Simulation summary

Calculations on InGaSeTe [C2] with PBE yield a formation energy from the elements of -0.35 eV/atom.
With PET-OMat-S (machine-learned potential), we obtain for In2Ga3AlSb5As [Cm, monoclinic] a formation energy from the elements of -0.13 eV/atom.